First-principles data

[DFT-PBEsol] MgAg3Ga3 (R-3m, #166): compression modulus = 73 GPa
[DFT-PBEsol] FrNa2AsS4 (I-42m): compression modulus = 23 GPa
[GAM] AgAlSeS (I212121, #24) (remark: doubtful: the cell is unstable against strain in DFT): compression modulus = 47 GPa
[DFT-PBEsol] TiNbCo2Pt2Al2 (C222): compression modulus = 203 GPa
[DFT-PBEsol] CaZr4Zn5 (P4/mmm): compression modulus = 93 GPa
[PET-OMat-S (machine-learned potential)] YAgTe2 (P-421m, #113): compression modulus = 38 GPa
[DFT-PBEsol] V5Pd (C2/m, #12): compression modulus = 208 GPa
[DFT-PBEsol] Fe4Co2PtNi9 (Pmmm, #47): compression modulus = 230 GPa
[SevenNet-l3i5 (machine-learned potential)] Cr2CoIrC (C2/m, #12): compression modulus = 240 GPa
[PET-OMat-S (machine-learned potential)] Ba4Pd8As4Bi3Sb (Amm2, #38): compression modulus = 63 GPa
[MACE-MPA-0 (machine-learned potential)] La4Al3FeC4N4 (I-42m, #121): compression modulus = 123 GPa
[DFT-PBEsol] CaBiO3 (R-3, #148): compression modulus = 111 GPa